Calculated properties

crystal & symmetry & system & method & remark & result & experimental value \\
\hline
ZnTe & P$\bar{3}$m1 & - & evGW0@PBEsol & - & calculated lowest direct band-gap energy E$_{dir}$ 1.840 eV & ZnTe (F-43m): band gap = 2.3 eV (300 K) \\
Zr8Pt2CuNi & I4/mmm & - & r²SCAN-L & doubtful: it includes the strain energy of another functional's geometry & formation energy -0.4 eV per atom & - \\
BaSr$_{2}$SnN & P4/mmm & - & MACE-MPA-0 (machine-learned potential) & - & Hill-averaged shear modulus G$_{H}$ 22.81 GPa; polycrystalline Young's modulus (Hill) 55.20 GPa; C$_{11}$ 55.75 GPa; C$_{12}$ 19.08 GPa; C$_{13}$ 18.92 GPa; C$_{33}$ 60.15 GPa & - \\
AlBPSb & P3m1 & (0001) plane strained biaxially by +2% & DFT-HSE06 & - & calculated bandgap 1.4 eV & - \\
Ag$_{2}$SbS$_{3}$ & Imm2 & - & DFT-r2SCAN & - & calculated bandgap 0.0 eV & - \\
RaS2 & C2/c & - & DFT-PBEsol & - & V/N 30 Å3/atom & - \\
Ca3ZnAg2 & P4/mmm & - & DFT-r2SCAN & - & V/N 25 Å3/atom & - \\
HgSc2Se2Te2 & C2 & -1.5% biaxial strain in the (001) plane & DFT-r2SCAN & - & total energy per atom referenced to zero strain 1.892 meV atom⁻¹; average in-plane normal stress (+ tensile, − compressive) -0.592 GPa & - \\
Ag$_{2}$CuAsO$_{4}$ & P1 & - & GAM & doubtful: the gap is so narrow that the bands may be inverted & hole effective mass m$_{h}$* harmonically averaged over directions 2.738 m_0 & - \\
ZrRh$_{2}$Cu & P4/mmm & - & vdW-DF3-opt1 & - & density of states within about 0.2 eV of the Fermi energy 0.844 states/eV per atom; mean Fermi speed 3.063 10⁵ m/s & - \\
Al3B2As5 & Imm2 & - & PBEsol+D3(BJ) & doubtful: it includes the strain energy of another functional's geometry & formation energy -0.1 eV per atom & - \\
MoPt$_{2}$ & Immm & (100) plane strained biaxially by -1.6% & HISS & without LO-TO splitting & highest-frequency Γ mode without LO–TO splitting 209 cm⁻¹ & - \\